Simulation summary

Compound	Symmetry	Case	Theory	Surface energy of the most stable (001) termination in the N-rich limit [J m⁻²]	Work function Φ of the lowest-energy (001) surface termination at the N-rich limit [eV]
Zr2GeN	P63/mmc	face: (0 0 1), rich: N	r2SCAN meta-GGA	1.65	5.21